- CH3Cl (Cmc21), at 1.5 GPa: HSE06+D3 (remark: without LO-TO splitting) highest zone-center phonon frequency 3204 cm⁻¹
- TlIn₃H₄Te₄ (P1, no. 1): rVV10 volume 29.1 Å³ per atom